A Ga atom (bonded to 4 O; to 5 O without the defect; 2.21 Å from the defect) at an O vacancy (charge +2; the missing O was bonded to 1 In, 2 Ga and 1 Zn; nearest metals Ga at 2.1 Å, Ga at 2.2 Å, In at 2.5 Å, Zn at 2.8 Å and Ga at 3.7 Å) in low-density amorphous structure of InGaZnO<sub>4</sub> at 5.53 grams per cubic centimetre was studied in HSE06 on r2SCAN geometries (remark: such values missed their lab check; a learned potential made the glass; the sign means little, as η is near 1), where its C_Q(⁷¹Ga) equals 14.8 MHz.